First-principles data

TASK on r²SCAN+rVV10 geometries gives 2H-WSe$_2$:Ge (P63/mmc, [Ge] = 6.7×10²⁰ cm⁻³, 2.08% of Se sites) (periodically doped bulk layered solid, neutral dopants, cell held at the pristine r2SCAN+rVV10 size and shape, no spin-orbit interaction) (remark: not checked against measurements) an E$_c$(0.25 of K→H) − E$_{CBM}$ in the undoped host of 0.097 eV, a change on doping in the energy of the conduction valley at 0.25 of the way from K to H relative to the band edge of -0.004 eV and an energy separation of the K valence valley below the VBM in the pristine host of 0.222 eV.
LAK on r²SCAN+rVV10 geometries gives 2H-MoSe$_2$:N (P63/mmc, [N] = 3.2×10²⁰ cm⁻³, 1% of Se sites) (periodically doped bulk layered solid, neutral dopants, cell held at the pristine r2SCAN+rVV10 size and shape, no spin-orbit interaction) (remark: not checked against measurements; its carriers are neither clearly free nor bound) an E$_c$(0.25 of K→H) − E$_{CBM}$ in the undoped host of 0.172 eV, a change on doping in the energy of the conduction valley at 0.25 of the way from K to H relative to the band edge of -0.050 eV and an energy separation of the K valence valley below the VBM in the pristine host of 0.313 eV.
LAK on r²SCAN+rVV10 geometries gives 2H-MoSe$_2$:Te (P63/mmc, [Te] = 6.7×10²⁰ cm⁻³, 2.08% of Se sites) (periodically doped bulk layered solid, neutral dopants, cell held at the pristine r2SCAN+rVV10 size and shape, no spin-orbit interaction) (remark: not checked against measurements) an E$_c$(0.25 of K→H) − E$_{CBM}$ in the undoped host of 0.172 eV, a change on doping in the energy of the conduction valley at 0.25 of the way from K to H relative to the band edge of 0.028 eV, an energy separation of the K valence valley below the VBM in the pristine host of 0.315 eV and a doping-induced change in the depth of the K valence valley below the VBM of -0.010 eV.
LAK on r²SCAN+rVV10 geometries predicts that 2H-MoSe$_2$:Re (P63/mmc, [Re] = 6.7×10²⁰ cm⁻³, 4.17% of Mo sites) (periodically doped bulk layered solid, neutral dopants, cell held at the pristine r2SCAN+rVV10 size and shape, no spin-orbit interaction) (remark: not checked against measurements) has an E$_c$(0.25 of K→H) − E$_{CBM}$ in the undoped host of 0.172 eV, a change on doping in the energy of the conduction valley at 0.25 of the way from K to H relative to the band edge of -0.003 eV, an energy separation of the K valence valley below the VBM in the pristine host of 0.315 eV and a doping-induced change in the depth of the K valence valley below the VBM of -0.003 eV.